Calculated properties

Within GGA-PBE, a (10-10)-oriented surface of hexagonal nickel monoantimonide (t$_{film}$ = 13.7 Å) is found to have a surface energy σ of 0.78 J m-2.
A (11-20)-oriented surface of CuPt-ordered Al$_{0.5}$Ga$_{0.5}$As (R3m, No. 160) (t$_{film}$ = 10.0 Å) was studied in r²SCAN (remark: doubtful: it includes the strain energy of another functional's geometry), where its surface energy σ equals 0.80 J m-2.
A (110)-oriented surface of Cu$_2$Na$_3$F$_5$ (I4/mmm, No. 139) (t$_{film}$ = 7.1 Å) was studied in GGA-PBEsol, where its surface energy σ equals 0.15 J m-2.
A (100)-oriented surface of tin antimonide (P4/mmm, No. 123) (t$_{film}$ = 18.6 Å) was studied in GGA-PBE, where its surface energy σ equals 0.40 J m-2.
A (11-20)-oriented surface of CuPt-ordered In$_{0.5}$Al$_{0.5}$P (t$_{film}$ = 8.0 Å) was studied in PW91 (remark: doubtful: it includes the strain energy of another functional's geometry), where its surface energy σ equals 0.70 J m-2.
A (11-20)-oriented surface of VZrC$_2$ (R-3m, No. 166) (t$_{film}$ = 7.8 Å) was studied in DFT-LDA (remark: doubtful: it includes the strain energy of another functional's geometry), where its surface energy σ equals 3.25 J m-2.
Within SevenNet-l3i5 (machine-learned potential), a (100)-oriented surface of MnP-type platinum monogermanide (Pnma, No. 62) (t$_{film}$ = 11.5 Å) is found to have a surface energy σ of 1.07 J m-2.
Within PET-OMat-S (machine-learned potential), the (11-20) surface of Mg3P2 (P-3m1) (10.3 Å film) is found to have a surface energy σ of 0.84 J m-2.